{"formula": "initially clean Al(111) with 3.6 Br atoms added per nm²", "case": "recoil ejection of AlBr from the surface, kick along the outward normal to the group AlBr as a whole with ligands that it shared with its neighbours, which has 9 Al-Al and 1 Br-Al bonds to the surface and whose Al lies 2.66 Å below the highest atom, 0.83 nm² cell at 0 K", "xc": "DFT-r2SCAN", "mean length of its Al-Al bonds to the surface before the kick [Å]": 2.87, "r(Br–Al) of the bond to the substrate prior to the kick [Å]": 2.62, "Al-Br interatomic distance within the group, before the kick [Å]": 2.61, "total Bader charge of the group before recoil [e]": -0.38, "Bader charge on the kicked Al atom before the kick [e]": 0.41, "mean Bader charge ⟨q_Al⟩ of its bonding partners before the recoil [e]": 0.08}